Simulation summary

With r2SCAN meta-GGA, we obtain for Ti2V3C5 (C2/m, #12) a mass per unit volume of 5.48 g/cm³, an energy relative to competing phases of 45 meV per atom, a cohesion energy of 6.86 eV/atom and an electronic density of states at the Fermi level N(EF) of 0.44 per eV per atom.